r2SCAN run on SnGe (P21/m), (010) surface finished: surface energy per unit area = 0.83 J/m²
r2SCAN run on C15 TiFe2 finished: magnetization M = 1.13 Bohr magnetons per atom
r²SCAN+rVV10 run on K2SrTe2 (P-3m1) finished: theoretical bandgap = 2.55 eV
r2SCAN run on YGaMoO6 (P21/c) finished: E_f = -2.65 eV atom⁻¹